Formula; Symmetry; Theory; Remark; Formation energy from the elements [eV/atom]
Cu6SnO8; Fm-3m; r2SCAN; -; -0.93
ordered Zn0.25Hg0.75Se0.5Te0.5; Cmm2; BEEF-vdW; -; -0.18
Ca2PN3; Cmce; LDA; doubtful: it includes the strain energy of another functional's geometry; -1.46
CaBeNH; P3m1; HSE06; -; -0.64
WTa2S4Se2; P3m1; LDA; doubtful: it includes the strain energy of another functional's geometry; -1.01
NbMnGaC; P-6m2; r2SCAN; doubtful; -0.36
In2B2PAs3; Cm; LDA; doubtful: it includes the strain energy of another functional's geometry; 0.18
TiIrCoCu; F-43m; MS-PBEl; -; -0.34
PbHg2ZnTe4; R3m; PBEsol; -; -0.16
AgLuTe2; R-3m; PET-OMAD-S+D3(BJ) (machine-learned potential); -; -0.62
SrFeAl2; Cmcm; MACE-MPA-0 (machine-learned potential); not the ground state; -0.10
FeRuPtAu5; Pmm2; SevenNet-0 (machine-learned potential); doubtful: it relaxed to a cell whose proportions differ from the given one's by over 8%; 0.20